DFT results

With r²SCAN+rVV10, we obtain for antipolar orthorhombic (Pbca) ZrO2 with Ge on 3.12% of the cation sites and Ti on 3.12% of the cation sites (stress-free, one quasi-random Zr30GeTiO64 cell) (remark: not checked against measurements) a total energy difference with respect to the polar Pca2_1 polymorph of 0.5 meV per formula unit.
With DFT (PBEsol), we obtain for tetragonal (P42/nmc) Hf0.5Zr0.5O2 with Ba on 3.12% of the cation sites and Ta on 6.25% of the cation sites (stress-free, one quasi-random Zr15Hf14Ta2BaO64 cell) (remark: the same calculation in r2SCAN+rVV10 missed its lab check; the tetragonal cell is distorted, and is tetragonal only on average) a total energy difference with respect to the polar Pca2_1 polymorph of 33.1 meV per formula unit.